DFT results

r2SCAN+rVV10 run on Rb₂KCeCl₈ (space group No. 2) finished: energy above the ground-state hull = 72 meV atom⁻¹, cohesive energy (E_coh) = 3.56 eV atom⁻¹, mass density = 2.87 g/cm3
r2SCAN+U+rVV10 run on Cs3TiBr6 (space group C2/c) finished: energy above the ground-state hull = 31 meV atom⁻¹, mass density = 3.79 g/cm3
r²SCAN run on Y6TaO12 (space group R-3) finished: C15 = 3.3 GPa
r²SCAN run on ScCrNi₄ (space group No. 216) finished: minimum Ni–Ni interatomic distance = 2.37 Å, NN Cr–Ni separation = 2.79 Å, NN Sc–Ni separation = 2.79 Å
r²SCAN run on Ca₃Au₄In₂ (space group No. 12) finished: N(EF) including spin-orbit coupling = 0.51 per eV per atom
r²SCAN run on TaPd₄Cu₃ (space group No. 139) finished: average partial charge on tantalum by Bader partitioning = 1.61 e, average partial charge on palladium by Bader partitioning = -0.48 e, average partial charge on copper by Bader partitioning = 0.10 e
r2SCAN+rVV10 shifted to the HSE06 gap run on In₄SnSe₇ (space group No. 7) finished: long-wavelength index of refraction = 2.59, ε∞ = 6.72, optical constant n at 589 nm = 2.89, long-wavelength refractive-index anisotropy = 0.079, 589 nm birefringence = 0.105, direct absorption edge (α = 1 μm⁻¹) = 2.27 eV
r²SCAN run on Zr2Co3Ge (space group P63/mmc) finished: Zr-4d N(EF) per eV per Zr atom = 0.60, Co-3d N(EF) per eV per Co atom = 0.85, Ge-4s N(EF) per eV per Ge atom = 0.017, Ge-4p N(EF) per eV per Ge atom = 0.29
r2SCAN+rVV10 run on LaB (space group No. 63) finished: average partial charge on lanthanum by Bader partitioning = 0.88 e, average partial charge on boron by Bader partitioning = -0.88 e
r²SCAN run on Ba2ZnGa2 (space group C2/m) finished: bare intraband plasma frequency ħω_p = 2.32 eV, minimum Drude plasma frequency over polarization directions = 2.19 eV, lowest bulk plasmon energy = 10.03 eV, solar absorptance at zero transmittance = 48 %, daylight transmission at 10 nm thickness = 26 %, width of the hyperbolic region = 0.00 eV
r²SCAN run on Zr8ZnSn2 (space group C2/m) finished: Zr-4d N(EF) per eV per Zr atom = 1.30, Zn-3d N(EF) per eV per Zn atom = 0.023, Sn-5s N(EF) per eV per Sn atom = 0.037, Sn-5p N(EF) per eV per Sn atom = 0.35
r²SCAN run on La2MnRh3P4 (space group P-4m2) finished: elastic shear modulus = 63.4 GPa, Young's modulus E = 165 GPa, Poisson's ratio ν = 0.30, mass density = 7.36 g/cm3, hydrostatic bulk modulus = 136 GPa, universal anisotropy index (5G_V/GR + KV/KR − 6) = 0.19
r²SCAN run on Mg₂PdO₄ (space group No. 65) finished: hole mass along the a-axis = 1.8 mₑ, hole mass along the b-axis = 1.8 mₑ, c-axis hole effective mass = 2.7 mₑ
r2SCAN+rVV10 run on C₂H₈N₈O₆Sr (space group No. 15) finished: hole mass along the b-axis = 8.4 mₑ, effective mass of holes at 23° to the bc-plane normal = 9.7 mₑ, hole eff. mass (7° from [101̄]) = 22 mₑ
r2SCAN+rVV10 run on C19H14Cl2O2 (space group P-1) finished: hole effective mass at 5° from the b axis = 7.6 mₑ, effective mass of holes at 21° to the bc-plane normal = 14 mₑ
HSE run on Cs₃CaCr₂Br₉ (space group No. 164) finished: theoretical electronic band gap = 1.5 eV